| Formula | Symmetry | Theory | Density of electronic states g(E) within roughly 0.4 eV on either side of the Fermi level [states/eV per atom] |
|---|---|---|---|
| IrRhGe4 | I41/amd | HSE03+SOC | 0.347 |
| In2Au4SbBi | I4/mmm | optB88-vdW | 0.417 |